Within optB88-vdW//r²SCAN+rVV10, the reaction Hf(MeCp)2Me2 → HfC12H13* + H* + CH3* + CH3* (in which further bonds part too; Hf(MeCp)2Me2 = dimethylbis(methylcyclopentadienyl)hafnium) on clean (110) facet of Mo (1.12 nm² cell) (remark: not checked against measurements; other bonds change too) is found to have a ΔE, separated reactants → adsorbed products of -3.34 eV.

Within optB88-vdW//r²SCAN+rVV10, the reaction MoO2Cl2 → MoOCl2* + O* at a full inhibitor layer of butanethiol (bound by BuSH → C4H9S* + ½ H2; 6.1 per nm²) on clean (110) facet of W (1.48 nm² cell) (remark: not checked against measurements; the inhibitors move aside, over an unknown barrier; the top may be a constrained point on the way into the layer) is found to have a saddle-point energy relative to the isolated reactants of 2.10 eV and a change in transition-state energy due to the inhibitor (inhibited − uninhibited, most favorable site on each) of 6.39 eV.

The reaction Mo(PhEt)2 → Mo(PhEt)* + PhEt (Mo(PhEt)2 = bis(ethylbenzene)molybdenum) on Si3N4 (amorphous, 4.3 F and 4.3 NH per nm² of surface) (1.16 nm² cell) was studied in rev-vdW-DF2//r²SCAN+rVV10 (remark: r2SCAN+rVV10 missed its lab check on barriers; a lower path may exist; crowded by its periodic images; from a constrained structure, not a true saddle; its edge-sharing tetrahedra may be unusually reactive; one patch of a glass that a learned potential made; the slab has a lower form), where its ETS − EIS, with the adsorbed state as initial state (IS) equals 1.94 eV.

The reaction [C4H9O3Si]H* + RuO4 → [C4H9O3Si]RuO3(OH)* at a full inhibitor layer of butyltrihydroxysilane (bound by Si(nBu)(OH)3 → SiC4H11O3* + ½ H2; 5.1 per nm²), less one molecule per cell, on clean (0001) facet of Ru (1.57 nm² cell) was studied in rev-vdW-DF2//r²SCAN+rVV10 (remark: not checked against measurements; other bonds change too; the reference layer relaxed to a lower form), where its ΔE, separated reactants → adsorbed products equals -3.92 eV.

Within transition-state theory on rev-vdW-DF2//r²SCAN+rVV10, MoCl5 adsorbed on a full inhibitor layer of ethanol (bound by EtOH + OH* → C2H5O* + H2O; 4.7 per nm²), less one molecule per cell, on amorphous Ta2O5 with 4.7 OH per nm² (1.27 nm² cell, gas at 10 Pa) (remark: not checked against measurements; it binds more strongly between the inhibitors; one patch of a glass that a learned potential made; rates may be too high at low temperature; the slab has a lower form; with estimated vibrations) is found to have a log10 of the equilibrium fractional coverage by the intact molecule at 400 °C, ignoring reactions of -5.6.

The reaction C2H5* + H2O → C2H6O + H* at a full inhibitor layer of iodoethane (bound by EtI → C2H5* + I*; 1.7 per nm²) on amorphous HfO2 surface with an OH density of 6.7 nm⁻² (1.19 nm² cell) was studied in r²SCAN+rVV10 (remark: this method missed its lab check on layers' densities and losses; one patch of a glass that a learned potential made), where its ETS − EIS, with the adsorbed state as initial state (IS) equals 1.90 eV, its saddle-point energy relative to the isolated reactants equals 1.03 eV and its ΔE, separated reactants → adsorbed products equals -0.87 eV.

The reaction Ru(tmm)(CO)3 → Ru(tmm)(CO)2* + CO (Ru(tmm)(CO)3 = tricarbonyl(trimethylenemethane)ruthenium) at a full inhibitor layer of aniline (bound by aniline + OH* → C6H6N* + H2O; 3.6 per nm²), less one molecule per cell, on Co native oxide surface model: wurtzite CoO(0001), 5.7 OH/nm², all bridging (1.40 nm² cell) was studied in rev-vdW-DF2//r²SCAN+rVV10 (remark: not checked against measurements; from a constrained structure, not a true saddle; this method nearly closes the oxide's gap), where its saddle-point energy relative to the isolated reactants equals 0.61 eV, its ETS − EIS, with the adsorbed state as initial state (IS) equals 1.19 eV and its change in transition-state energy due to the inhibitor (inhibited − uninhibited, most favorable site on each) equals -0.29 eV.

The reaction O-H* + MoO2Cl2 → O-MoO2Cl* + HCl at a full inhibitor layer of (dimethylamino)dimethyl(3,3,3-trifluoropropyl)silane (bound by SiMe2(C2H4CF3)(NMe2) + H* → SiC5H10F3* + C2H7N; 2.1 per nm²) on amorphous SiO2 surface with an OH density of 4.1 nm⁻² (1.45 nm² cell, gas at 10 Pa) was studied in transition-state theory on r²SCAN+rVV10 (remark: not checked against measurements; an unconfirmed saddle; one patch of a glass that a learned potential made; the slab has a lower form; with estimated vibrations), where its Arrhenius Ea of the reaction from the adsorbed state at 400 °C equals 0.77 eV, its log10 of the forward prefactor in s⁻¹ at 400 °C, with the adsorbed state as the initial state equals 11.6, its lg(k/s⁻¹) for the reaction starting from the adsorbed state, 400 °C equals 5.9, its log10 of the rate constant of the reverse reaction in s⁻¹ at 400 °C equals 11.7 and its log10 of the fraction of impinging molecules that react at 400 °C equals -7.6.

Within transition-state theory on optB88-vdW//r²SCAN+rVV10, the reaction [C4H9S]* + TiI4 → I* + [C4H9S]TiI3 at a full inhibitor layer of butanethiol (bound by BuSH → C4H9S* + ½ H2; 5.6 per nm²) on clean TiN(100) surface (1.78 nm² cell, gas at 10 Pa) (remark: not checked against measurements; from a constrained structure, not a true saddle; its electronic state is in doubt; the reference layer relaxed to a lower form; the top may be a constrained point on the way into the layer; with estimated vibrations) is found to have a lg(k/s⁻¹) for the reaction starting from the adsorbed state, 400 °C of -17.6.

Within transition-state theory on r²SCAN+rVV10, the reaction O-H* + MoO2Cl2 → O-MoO2Cl* + HCl at a full inhibitor layer of butylsilane (bound by SiH3(nBu) + H* → SiC4H11* + H2; 2.7 per nm²), less one molecule per cell, on amorphous Al2O3 surface with an OH density of 7.2 nm⁻² (1.11 nm² cell, gas at 10 Pa) (remark: not checked against measurements; a higher saddle may lie on the way; an unconfirmed saddle; one patch of a glass that a learned potential made; the slab has a lower form; with estimated vibrations) is found to have an Arrhenius Ea of the reaction from the adsorbed state at 400 °C of 0.43 eV, a log10 of the forward prefactor in s⁻¹ at 400 °C, with the adsorbed state as the initial state of 13.2, a lg(k/s⁻¹) for the reaction starting from the adsorbed state, 400 °C of 10.0, a log10 of the rate constant of the reverse reaction in s⁻¹ at 400 °C of 11.2 and a log10 of the fraction of impinging molecules that react at 400 °C of -2.3.

Within optB88-vdW//r²SCAN+rVV10, the reaction [C6H6N]* + Si2Cl6 → Cl* + [C6H6N]Si(SiCl3)Cl2 at a full inhibitor layer of aniline (bound by aniline → C6H6N* + ½ H2; 5.4 per nm²), less one molecule per cell, on clean (111) facet of Cu (1.48 nm² cell) (remark: not checked against measurements) is found to have a ΔE, separated reactants → adsorbed products of -1.54 eV.

The reaction Ru(EtCp)2 → Ru(EtCp)* + EtCp* (Ru(EtCp)2 = bis(ethylcyclopentadienyl)ruthenium) at a full inhibitor layer of butylphosphonic acid (bound by BuPO3H2 → PC4H10O3* + ½ H2; 5.4 per nm²), less one molecule per cell, on clean (0001) facet of Co (1.47 nm² cell) was studied in optB88-vdW//r²SCAN+rVV10 (remark: not checked against measurements; a surface atom is drawn up, over an unknown barrier; from a constrained structure, not a true saddle), where its saddle-point energy relative to the isolated reactants equals 4.44 eV, its ETS − EIS, with the adsorbed state as initial state (IS) equals 5.41 eV and its change in transition-state energy due to the inhibitor (inhibited − uninhibited, most favorable site on each) equals 4.89 eV.

Within transition-state theory on optB88-vdW//r²SCAN+rVV10, the reaction Cl* + Si3H8 → SiH3* + SiH2(SiH3)Cl on Si0.5Ge0.5(100)-(2×1), with one Cl on each dimer atom (1.22 nm² cell, gas at 10 Pa) (remark: r2SCAN+rVV10 missed its lab check on sticking probabilities; a lower path may exist; one random arrangement of the alloy; with estimated vibrations) is found to have a lg(k/s⁻¹) for the reaction starting from the adsorbed state, 250 °C of -6.1.

The reaction Mo(cht)(CO)3 → Mo(cht)(CO)2* + CO (Mo(cht)(CO)3 = tricarbonyl(cycloheptatriene)molybdenum) on hydroxylated monoclinic ZrO2(-111), with 4.5 bridging OH per nm² (1.33 nm² cell) was studied in HSE06-D3(BJ)//r²SCAN+rVV10 (remark: r2SCAN+rVV10 missed its lab check on barriers; the saddle may be that of another motion), where its saddle-point energy relative to the isolated reactants equals 0.70 eV.

The reaction MoF6 → MoF4* + F* + F* on bare Ta(110) (1.23 nm² cell) was studied in r²SCAN+rVV10 (remark: not checked against measurements; a structure isn't fully relaxed; other bonds change too), where its reaction energy before product desorption, relative to the separated reactants, with the surface annealed equals -8.38 eV.

The initial uptake of bis(tert-butylimido)bis(dimethylamido)molybdenum with no inhibitor on native CoOx, as wurtzite CoO(0001) with 5.7 bridging OH per nm², versus non-crystalline SiO2 with 4.1 OH per nm² (precursor at 10 Pa) was studied in transition-state theory on HSE06-D3(BJ)//r²SCAN+rVV10 (no better than guessing on published processes) (remark: r2SCAN+rVV10 missed its lab check on sticking probabilities; first steps on ideal surfaces, not a film's selectivity; one patch of a glass that a learned potential made; the slab has a lower form; this approach missed its lab check on selectivity; uptake on SiO2 may be too high), where its log10(rate on oxidised Co / rate on SiO2) at 150 °C equals 0.0, its log10(rate on oxidised Co / rate on SiO2) at 250 °C equals 0.0 and its log10(rate on oxidised Co / rate on SiO2) at 350 °C equals 0.0.